scalar-relativistic PBE0 predicts that the N + Ge system (two neutral atoms in free space) (lowest electronic state found, relative to the separated-atom limit) (remark: not checked against measurements) has an energy relative to the separated atoms at R = 1.5 Å of -2.880 eV.

scalar-relativistic LDA gives the Mg + Se system (two neutral atoms in free space) (lowest electronic state found, relative to the separated-atom limit) (remark: not checked against measurements) an energy relative to the separated atoms at R = 1.1 Å of 43.75 eV, an energy relative to the separated atoms at R = 1.2 Å of 29.42 eV, an energy relative to the separated atoms at R = 1.3 Å of 19.58 eV, an energy relative to the separated atoms at R = 1.4 Å of 12.56 eV, an energy relative to the separated atoms at R = 1.5 Å of 7.478 eV and an energy relative to the separated atoms at R = 1.6 Å of 3.845 eV.

scalar-relativistic PBE0 predicts that the Cl + Xe system (two neutral atoms in free space) (lowest electronic state found, relative to the separated-atom limit) (remark: not checked against measurements) has an energy relative to the separated atoms at R = 0.6 Å of 968.0 eV, an energy relative to the separated atoms at R = 0.7 Å of 585.7 eV, an energy relative to the separated atoms at R = 0.8 Å of 376.9 eV, an energy relative to the separated atoms at R = 0.9 Å of 254.5 eV, an energy relative to the separated atoms at R = 1 Å of 175.3 eV and an energy relative to the separated atoms at R = 1.1 Å of 121.8 eV.

scalar-relativistic Hartree-Fock gives the He + Cr system (two neutral atoms in free space) (lowest electronic state found, relative to the separated-atom limit) (remark: not checked against measurements) an energy relative to the separated atoms at R = 1.2 Å of 6.081 eV, an energy relative to the separated atoms at R = 1.3 Å of 4.050 eV, an energy relative to the separated atoms at R = 1.4 Å of 2.753 eV, an energy relative to the separated atoms at R = 1.5 Å of 1.924 eV, an energy relative to the separated atoms at R = 1.6 Å of 1.390 eV and an energy relative to the separated atoms at R = 1.8 Å of 0.803 eV.